First-principles data

Compound, System, Theory, Remark, Result
"Cl-covered W(110) at a coverage of 1.2 Cl atoms/nm², starting from the clean surface", 0.85 nm² cell, r2SCAN+rVV10, -, "average Bader charge, before surface modification, on surface W atoms that receive 1 added Cl -0.07 e; Q_Bader (mean, after modification) of surface W bonded to 1 added Cl 0.11 e; dbb(W–W), mean over intact back bonds, before modification, surface W bonded to 1 added Cl 2.718 Å; final mean length of surviving W–W back bonds at surface W coordinated by 1 added Cl 2.741 Å"
Si(110) surface with each topmost Si atom capped by one hydrogen atom, "SiCl4 adsorbed, 1.25 nm² cell", transition-state theory on ωB97M-V//r2SCAN+rVV10, not checked against measurements, log10(k_des/s⁻¹) for molecular desorption at 150 °C 12.5